Computed values

the reaction CoCp(CO)2* → CoCp(CO)* + CO* on Si-terminated CoSi2(111) precovered with 16.1 Si per nm², 1.49 nm² cell by rev-vdW-DF2 (remark: this method missed its lab check on clean surfaces' barriers) => activation barrier from the adsorbed reactant 0.86 eV, energy of the transition state relative to the gas-phase reactant 0.00 eV, energy of the transition state less that on the clean surface, both relative to the gas 0.47 eV
loss of one H atom from adsorbed Si2H6 to the Mo(321) surface, leaving SiH3SiH2* and H*, at a chlorine precoverage of 7.2 atoms per nm², 1.11 nm² cell by r2SCAN+rVV10//rev-vdW-DF2 (remark: the same calculation in rev-vdW-DF2 missed its lab check on clean surfaces' barriers; the layer rearranges into a higher form than its reference, and a lower one may exist; an adsorbed state may be short-lived; it may split as it lands) => activation barrier from the adsorbed reactant 0.14 eV
the reaction Rh(EtCp)(CO)2* → Rh(cyclo[C(CHCH3)CHCHCHCH])(CO)2* + H* on Rh(111) precovered with 7.6 CO per nm², 1.57 nm² cell by rev-vdW-DF2 (remark: this method missed its lab check on clean surfaces' barriers) => activation barrier from the adsorbed reactant 0.63 eV, energy of the transition state less that on the clean surface, both relative to the gas 0.54 eV
dissociation step Al(N(CH3)2)F_ads → Al(N(CH3)2)_ads + F_ads at the Al/Ru-terminated (110) face of RuAl by RPBE//rev-vdW-DF2 (remark: the top lies below the separated reactants or products) => activation barrier from the adsorbed reactant 0.70 eV
CH3C(CH2)CH2* → CH3C(CH)CH2* + H* on η2-CuAl(001) (Al/Cu-terminated, axis convention b < c < a) by rev-vdW-DF2 (remark: this method missed its lab check) => activation barrier from the adsorbed reactant 1.34 eV
reaction Ir(EtCp)(chd)* → Ir(cyclo[CH2CHCHCHCHCH])(EtCp)* + H* on Ir(211) precovered with 7.7 O per nm², 1.82 nm² cell, chd: 1,3-cyclohexadiene by rev-vdW-DF2 (remark: this method missed its lab check on clean surfaces' barriers; an adsorbate's ring lies on the surface, and has nearly left its metal; a lower path may have been missed) => activation barrier from the adsorbed reactant 0.13 eV
surface step SiH3N(CH3)2* → SiH2N(CH3)2* + H* on the Ni termination of δ-Ni2Si(100) (cell axes b < a < c) covered beforehand with 5.7 CO per nm², 1.05 nm² cell by rev-vdW-DF2 (remark: this method missed its lab check on clean surfaces' barriers; the layer rearranges into a higher form than its reference, and a lower one may exist; an adsorbed state may be short-lived; it may split as it lands) => activation barrier from the adsorbed reactant 0.02 eV
CHCCHCC(a) → CHCC(a) + CHC(a) at the Al-terminated NiAl(100) surface by optB88-vdW//rev-vdW-DF2 (remark: the same calculation in rev-vdW-DF2 missed its lab check; the barrier may be too low, as DFT didn't follow the whole path) => activation barrier from the adsorbed reactant 1.41 eV
reaction Ru(cymene)(chd)* → Ru(chd)* + cymene* on Ru(10-11), chd: 1,3-cyclohexadiene, cymene: p-cymene by RPBE//rev-vdW-DF2 (remark: the program warned about an electronic state; the path may rise further; only an estimate, as no saddle converged; the reactant is unbound in this method, so this means little) => activation barrier from the adsorbed reactant 1.03 eV
surface step Si3H8(ads) → SiH3SiH2(ads) + SiH3(ads) on Ni/Si-terminated NiSi(111) with a preadsorbed acac coverage of 1.9 nm⁻², 1.54 nm² cell, acac: acetylacetonate by RPBE//rev-vdW-DF2 (remark: an adsorbed state may be short-lived; the surface itself rearranges; only an estimate, as no saddle converged; the reactant is unbound in this method, so this means little) => activation barrier from the adsorbed reactant 1.56 eV
reaction AlH3(N(CH3)3)* → AlH3* + N(CH3)3* on Al-terminated Al3Ti(110) precovered with 6.4 I per nm², 1.4 nm² cell by r2SCAN+rVV10//rev-vdW-DF2 (remark: the same calculation in rev-vdW-DF2 missed its lab check on clean surfaces' barriers; an adsorbed state may be short-lived; the layer has a lower arrangement that the search missed; only an estimate, as no saddle converged) => activation barrier from the adsorbed reactant 1.03 eV
the reaction Co(acac)3* → Co(CH3C(O)CHC(CH2)O)(acac)2* + H* on Co/Si-terminated CoSi(100) precovered with 14.1 Si per nm², 1.56 nm² cell, acac: acetylacetonate by optB88-vdW//rev-vdW-DF2 (remark: the same calculation in rev-vdW-DF2 missed its lab check on clean surfaces' barriers; the surface itself rearranges) => activation barrier from the adsorbed reactant 1.13 eV, energy of the transition state relative to the gas-phase reactant -0.06 eV, energy of the transition state less that on the clean surface, both relative to the gas 1.44 eV